DFT results

HSE06 run on monoclinic Al₆Co₂Ni₃Ru (space group P2/m, no. 10), (100) facet, slab thickness = 12.1 Å finished: mean density of states in a window of roughly ±0.2 eV centred on EF = 0.215 states/eV per atom, spin polarization P close to the Fermi level = 10.13 %, maximum spin magnetic moment on a single atom = 1.712 Bohr magnetons
HSE06 run on orthorhombic Mg₃N₃W (space group Cmcm, no. 63), (001) facet, slab thickness = 11.1 Å finished: mean density of states in a window of roughly ±0.2 eV centred on EF = 0.149 states/eV per atom